Density: calculated and measured

Na2SeO3 (P21/c): calculated: r²SCAN+rVV10 3.58 g/cm³; r2SCAN 3.49 g/cm³ | expt.: 3.4 g/cm³ (monoclinic)
ZrCo2 (Fd-3m): calculated: LDA 9.069 g/cm³; PBEsol 8.824 g/cm³ | expt.: 8.46 g/cm³
Mo2C (P-3m1): calculated: PBE 8.97 g/cm³; r2SCAN 9.039 g/cm³ | expt.: 9.06 g/cm³ (Mo2C type, hexagonal, x-ray)
tongbaite (Cr3C2): calculated: PBE 6.827 g/cm³; r2SCAN 6.71 g/cm³; PBEsol 7.04 g/cm³ | expt.: 6.7 g/cm³ (orthorhombic, X-ray density); 6.68 g/cm³ (orthorhombic, X-ray density); 6.66 g/cm³ (orthorhombic, theoretical (fully dense))
BaTm2S4 (Pnma): calculated: HSE06 5.75 g/cm³; r2SCAN 5.74 g/cm³; r²SCAN+rVV10 5.82 g/cm³ | expt.: 5.75 g/cm³ (CaFe2O4 type, X-ray density)
Ho2Si2O7 (P21/c): calculated: r2SCAN 6.65 g/cm³ | expt.: 5.82 g/cm³ (type D (monoclinic), powder, X-ray density); 5.76 g/cm³ (type D (monoclinic), powder, 293 K, pycnometer)
WAl12 (Im-3): calculated: PBE 3.863 g/cm³; revTPSS 3.96 g/cm³; PBEsol 3.933 g/cm³; r2SCAN 3.93 g/cm³ | expt.: 3.88 g/cm³ (cubic); 3.869 g/cm³ (X-ray)
SrSc2O4 (Pnma): calculated: SCAN 4.63 g/cm³; r2SCAN 4.6 g/cm³; PBEsol 4.68 g/cm³; HSE06 4.61 g/cm³ | expt.: 4.59 g/cm³
Ba2SiTe4 (P21/m): calculated: r2SCAN 5.05 g/cm³; PBE 5.02 g/cm³; HSE06 5.067 g/cm³; derived from the RPA on the volume (on r²SCAN's orbitals) 5.2 g/cm³; r²SCAN+rVV10 5.2 g/cm³ | expt.: 5.2 g/cm³ (monoclinic, calculated from lattice parameters, X-ray)
melilite-type Ca2ZnSi2O7: calculated: r2SCAN 3.42 g/cm³; r²SCAN+rVV10 3.46 g/cm³ | expt.: 3.4 g/cm³ (hardystonite, natural mineral, from specific gravity); 3.357 g/cm³ (melilite, 298 K, X-ray density); 3.443 g/cm³ (hardystonite)
orthorhombic LiInS2: calculated: HSE06 3.372 g/cm³; HSE06+D3 3.57 g/cm³; r2SCAN 3.37 g/cm³; PBEsol 3.434 g/cm³; PBE 3.29 g/cm³ | expt.: 3.52 g/cm³ (single crystal, as-grown, yellowish); 3.44 g/cm³ (single crystal, annealed, rose-coloured); 3.54 g/cm³ (orthorhombic)
RuO4 (C2/c): calculated: optB86b-vdW 3.55 g/cm³; r²SCAN+rVV10 3.82 g/cm³; r²SCAN+U 3.51 g/cm³; r²SCAN+D3(BJ) 3.767 g/cm³; r2SCAN 3.5 g/cm³ | expt.: 3.29 g/cm³ (monoclinic, 298 K)
clinopyroxene CaMnSi2O6: calculated: HSE06 3.52 g/cm³; r²SCAN+U 3.55 g/cm³; r2SCAN 3.56 g/cm³; PBE 3.44 g/cm³; r²SCAN+U+rVV10 3.59 g/cm³ | expt.: 3.52 g/cm³ (johannsenite); 3.522 g/cm³ (johannsenite, from X-ray cell)
olivine NaMnPO4: calculated: HSE06 3.44 g/cm³ | expt.: 3.41 g/cm³ (natrophilite, olivine type, measured specific gravity, natural mineral)
K2ReH9 (P-62m): calculated: r2SCAN 3.16 g/cm³ | expt.: 3.07 g/cm³
θ-Ni2Si: calculated: LDA 7.757 g/cm³; PBE 7.303 g/cm³; PBEsol 7.58 g/cm³; r2SCAN 7.56 g/cm³ | expt.: 7.91 g/cm³ (θ, hexagonal, high-temperature); 7.88 g/cm³ (θ, hexagonal, X-ray)